First-principles data

Ga2SbAs [P-6m2], on the lattice of Al2SbAs by LDA => density of states within about 0.4 eV of the Fermi level 0.426 states/eV per atom
Y3ZnGa2 [I4/mmm], +1.5% biaxial strain in the (001) plane by PBEsol => density of states within about 0.4 eV of the Fermi level 0.606 states/eV per atom, energy relative to the unstrained cell 2.740 meV/atom, mean in-plane stress, positive in tension 1.523 GPa
monoclinic In5GaAs2Sb4 [Pm], uniaxially strained by +0.5% along [010] by HSE06 (remark: doubtful) => density of states within about 0.4 eV of the Fermi level 0.404 states/eV per atom
monoclinic HfZrSn2S4Se4 [C2/m], fixed HfZrTi2S4Se4 cell by r2SCAN+rVV10 => density of states within about 0.4 eV of the Fermi level 0.076 states/eV per atom